DFT-r2SCAN gives a nanosheet of SbSeO an electron affinity χ of 3.52 eV.
HSE12s predicts that the (010) surface of Ca2PF in Pmmn (4.2 Å thick film) has an electron affinity χ of 1.84 eV.
DFT-HSE06 gives a neutral vacancy on the Sn sublattice in a sheet of MgSnAt4 (periodic cell with 36 atoms) an electron affinity χ of 5.76 eV.
DFT-PBEsol predicts that the (010) surface of SnGe5 in P2_1/m (H-capped slab of thickness 8.2 Å) has an electron affinity χ of 3.62 eV.